orthorhombic PtPdCdIn intermetallic in Pmmm by DFT (r2SCAN) -> mean atomic volume 17.4 Å3/atom
triclinic CsB₃S₅ in P1, ε_[100] = -1.5%, uniaxial by MACE-MPA-0 (machine-learned potential) -> mean atomic volume 24.3 Å3/atom
triclinic Ni₂Pd₂Au₃In₂ intermetallic in P-1, P-1 chemical order, 57% hetero-pairs by DFT (PBEsol) -> mean atomic volume 15.5 Å3/atom
SrNi3B in Imma by GAM -> mean atomic volume 15.3 Å3/atom